Simulation summary

Formula & Symmetry & Method & Shortest distance from H to its first shell of neighbours [Å] & Longest distance from H to its first shell of neighbours [Å] \\
\hline
C8H18N2Te4 & C2/m & r2SCAN+D3(BJ) & 1.056 & 1.096 \\
C6H18Cl4P2Si & P21/c & HSE06+D3 & 1.087 & 1.092 \\
C6NH6Br3 & P21/m & r2SCAN+D3(BJ) & 1.036 & 1.084 \\